Simulation summary

## BaAuTeF (Cmme, orthorhombic)
r2SCAN+rVV10 results
mass density: 7.73 g/cm³
energy above the convex hull of competing phases: 14 meV per atom

## RbPrTe$_4$ (P4/nbm, tetragonal)
r²SCAN results
enthalpy of formation: -1.15 eV atom⁻¹

## KCr$_3$S$_5$ (C2/m, monoclinic)
r²SCAN results
enthalpy of formation: -1.16 eV atom⁻¹

## ordered Rb$_{0.5}$Li$_{0.5}$NO$_3$ (P1, triclinic)
r²SCAN results
enthalpy of formation: -1.00 eV atom⁻¹

## ordered InAs$_{0.25}$P$_{0.75}$ (I$\bar{4}$2m, tetragonal), gap: G0W0, wavelength: 589, thickness: 500
r²SCAN results
calculated Kane energy at the minimum direct band gap: 13.61 eV

## Pr$_3$Ni$_4$Ge$_4$ (Immm, orthorhombic)
GGA-PBE results
remark: 4f moments left out
net spin moment: 0.00 μB per atom

## YIG (Y$_3$Fe$_5$O$_{12}$) (C2, monoclinic)
r2SCAN+U results
remark: the magnetic order is undecided
maximum local moment m$_{max}$: 3.90 μB
magnetisation μ$_{0M}$: 0.23 T
energetic preference for ferromagnetism over the lowest-lying alternative ordering: -168 meV per magnetic atom
experiment: Y3Fe5O12 (garnet, Ia-3d): ordered moment 3.75 μB (for Fe, octahedral (a) site, polarized neutron diffraction), saturation magnetisation 0.176 T (polycrystal, 298 K, porosity 1.7%)

## Cs2Cr2Cl5F (C2)
r2SCAN+U+rVV10 results
maximal altermagnetic spin-splitting energy: 0.24 eV
average AM spin splitting: 0.065 eV
E(lowest non-altermagnetic order) − E(lowest altermagnetic order): 5.9 meV per magnetic atom